Task: estimate the PET-OMAD-S (machine-learned potential) result for OsRu3Se8 (R-3).
Answer: formation energy from the elements -0.43 eV per atom